Formula	Space group	Functional	Result
InCrO2	R-3m	MACE-MPA-0 (machine-learned potential)	K0 126 GPa
Mo3 Ta1 Ti2	#65	AM05	formation energy -0.08 eV per atom